The 36 In atoms in amorphous In-Ga-Zn oxide (In:Ga:Zn = 3:2:1) (defect-free, quenched sample 5) was studied in r2SCAN (remark: not checked against measurements; a learned potential made the glass), where its mean initial-state In 1s binding-energy shift (of the 3 bonded to 4 O, relative to the mean of all) equals 0.32 eV, its mean initial-state In 1s binding-energy shift (of the 7 bonded to 5 O, relative to the mean of all) equals 0.10 eV and its mean initial-state In 1s binding-energy shift (of the 26 bonded to 6 O, relative to the mean of all) equals -0.06 eV.